DFT results

Within rev-vdW-DF2, monoclinic LaZnGa in C2/m is found to have a D(E) averaged from about 0.2 eV below to about 0.2 eV above E_F of 0.545 states/eV per atom.
Within GAM, tetragonal CsRbIrCl4Br2 in I-4m2 (remark: doubtful: the average over energy may be far from the value at the Fermi level itself, and can even change the other way) is found to have a D(E) averaged from about 0.2 eV below to about 0.2 eV above E_F of 0.759 states/eV per atom.